First-principles data

α-cristobalite SiO$_{2}$(101) at a hydroxyl coverage of 4.9 nm⁻² (one OH per silanol Si), reaction O-Ta(NtBu)(NMe2)2* + H2O → O-Ta(NtBu)(NMe2)(OH)* + HNMe2 (co-reactant's ligand exchange; following O-H* + Ta(NtBu)(NMe2)3 → O-Ta(NtBu)(NMe2)2* + HNMe2; the grafted Ta is bonded to one O of the surface), cell area 1.63 nm² / r2SCAN+rVV10 (remark: not checked against measurements) / E$_{ads}$ before reaction (negative = bound): -0.68 eV / E$_{rxn}$ (non-interacting reactants to non-interacting products): -0.22 eV / overall reaction energy at the most favourable site found (isolated reactants → isolated products): -0.46 eV / reaction energy ΔE$_{r}$ before product desorption, referenced to the separated reactants: -0.84 eV / energy required to desorb the gaseous product: 0.62 eV